gas-phase DEA of Sc(tBu)Cl$_{2}$ yielding ScCl$_{2}$⁻ and a neutral tBu radical
functional: ωB97M-V//ωB97X-D3(BJ)
remark: not checked against measurements
thermodynamic threshold energy at 0 K: 1.01 eV

m-HfO$_{2}$, Be-on-Hf substitution, q = 0
functional: r2SCAN
remark: metastable, as the same atoms form a lower defect
QTAIM charge of a single O atom 1.7 Å away from the defect centre: -1.43 e
O Bader charge (mean of 2 atoms, 1.8 Å from defect centre): -1.47 e
QTAIM charge of a single O atom 2.3 Å away from the defect centre: -0.69 e
QTAIM charge of a single O atom 2.4 Å away from the defect centre: -0.74 e
O Bader charge (mean of 2 atoms, 2.7 Å from defect centre): -1.30 e
QTAIM charge of a single Hf atom 3.1 Å away from the defect centre: 2.64 e

α-Al2O3 in R-3c, Cl on O's site next to F on O's site, charge -1, spin 1/2, about C1 symmetry, nucleus: O with 4 Al at 1.79 to 2.02 Å, 2.67 Å from the atom with the most spin
functional: r²SCAN on HSE06 geometries
remark: this charge is never the stable one
C$_{Q}$(¹⁷O): 2.41 MHz
∫(ρ↑ − ρ↓) dV over the atom's Voronoi cell: 0.081 electrons

Al2O3 on As-terminated In0.5Ga0.5As(001), As atom (bonded to 1 Al at 2.50 Å, 1 Ga at 2.53 Å, 1 As at 2.54 Å and 1 In at 2.73 Å; 0.0 Å from the defect's centre; 1.1 Å into the In0.5Ga0.5As from the interface) at an As dangling bond (backed by one Al, one Ga and one In) (charge +1; 1.1 Å into the In0.5Ga0.5As from the interface) in a stack
functional: HSE06 ΔSCF
remark: atoms' shifts narrowly missed their lab check; one small model of the interface; the alloy is an ordered stand-in
ΔE$_{B}$(As 3d) relative to the same atom in the defect-free system: 0.42 eV

hexagonal La$_{2}$O$_{3}$ in P$\bar{3}$m1, trigonal, Si-on-La substitution next to a H interstitial, +2 charge state, slightly distorted from Cs to C1 symmetry
functional: PBEsol at r²SCAN's lattice
remark: may depend on the cell's size and k-points
hydrogen–oxygen bond distance in the defect center: 1.003 Å
H···A distance (A = nearest acceptor faced by the defect H, here O): 1.8 Å
mean Si–O distance (defect Si to 4 O neighbours): 1.666 Å

wurtzite GaN in P63mc, Fe on Ga's site next to interstitial Li, charge +1, spin 5/2, about Cs symmetry, nucleus: Fe with 4 N at 1.96 to 1.99 Å, part of the defect and with the most spin
functional: HSE06
remark: transition-metal guests' couplings missed their lab check; the orbital term is left out, and may be large
principal component of the ⁵⁷Fe hyperfine tensor (smallest in absolute value): -15.5 MHz
principal value of A(⁵⁷Fe) with the middle absolute value: -15.6 MHz
largest-magnitude principal value of the ⁵⁷Fe hyperfine tensor: -15.7 MHz
core spin-polarisation part of the isotropic HFCC a$_{iso}$ of ⁵⁷Fe: -27.4 MHz

amorphous In-Ga-Zn-O (In:Ga:Zn = 1:3:6), Zn atom (neighbours O at 1.90, 2.17 and 2.17 Å; H at 1.57 Å; nearest metal Zn at 2.82 Å; 1.57 Å from the defect) at interstitial H (charge -1; as H on metal; nearest metals Zn at 1.6 Å, Zn at 1.8 Å, Ga at 2.5 Å, Zn at 3.1 Å and In at 3.2 Å)
functional: r2SCAN
remark: such values missed their lab check; a learned potential made the glass; usually not the lowest form at this charge; the sign means little, as η is near 1
electric quadrupole interaction constant C_Q(⁶⁷Zn): -42.8 MHz
η$_{Q}$: 0.90

HfZrO$_{4}$ in Pc, monoclinic, Si-on-Hf substitution next to a Si-on-Hf substitution, polar orthorhombic phase, Hf and Zr in alternate (001) planes, charge 0, C1 symmetry, atom: the defect's Si with the longer distance to its nearest O, with 5 O as neighbours
functional: r2SCAN
Einstein wavenumber ν̃_E in the stiffest direction with the remaining atoms held fixed: 525 cm^-1
single-atom vibrational frequency along the axis of intermediate stiffness with all other atoms frozen: 494 cm^-1
single-atom vibrational frequency in the softest direction with all other atoms frozen: 413 cm^-1

bare anatase TiO2(101), Si atom (bonded to N and 3 C) of intact adsorbed SiMe3(NMe2), coverage 0.86 per nm²
functional: r²SCAN ΔSCF on r²SCAN+rVV10 geometries
remark: its lab check passed, but had no case like this
Si 2p3/2 core ionization energy (relative to the vacuum level of the surface with no adsorbate, calibrated using one experimental peak): 106.14 eV

substitutional carbon (C_O) near the interface in an amorphous SiO$_{2}$-on-InGaZnO$_{4}$ stack, both layers amorphous, 2.2 Å into the a-InGaZnO$_{4}$ from interface 2
functional: HISS
remark: one site in one model; shallow levels aren't counted; includes a wider rearrangement of the stack
Fermi-level-independent charge state in the band gap of amorphous InGaZnO$_{4}$: 6 e

iridium interstitial in amorphous SrTiO$_{3}$, average of the lowest-energy sites of the cells
functional: PBEsol on r²SCAN geometries
remark: not checked against measurements; a learned potential made the glass
(+3/+1) charge transition level above the VBM: 1.29 eV
(+1/-1) charge transition level above the VBM: 2.31 eV

transition state 2 for aqueous-phase rupture of the Ge–Si bond by F⁻ in a Ge(OH)F$_{2}$-SiH$_{3}$ cluster representing SiGe, 3 further explicit waters, etchant at 1 mol/L, associative path; at this point: Ge-O forms, Ge-Si breaks and H transfer
functional: ωB97M-V/SMD//B3LYP-D4
bond order (Wiberg) of the Ge–Si linkage to the departing fragment: 0.12
partial charge on the central Ge from IAO population analysis: 1.83 e
intrinsic atomic orbital (IAO) charge of the departing silicon: -0.17 e
bond order (Wiberg) of the nascent Ge–O bond: 0.52